Computed values

Q: What does HSE06 give for H_i-Al_Hf in hafnia in Pca21 (charge -1, spin 1/2, about C1 symmetry, nucleus: Hf with 7 O at 2.05 to 2.44 Å, with the most spin) (remark: hardly checked against measurements for such a metal; this charge is never the stable one; the electron may be partly the host's own; the orbital term is left out, and may be large; the isotropic part lacks core polarization)?
A: The hafnium-177 hyperfine interaction tensor eigenvalue closest to zero is -7.56 MHz, the ¹⁷⁷Hf A-tensor eigenvalue of intermediate magnitude is 8.19 MHz and the principal component of A(¹⁷⁷Hf) with the largest absolute value is -14.3 MHz.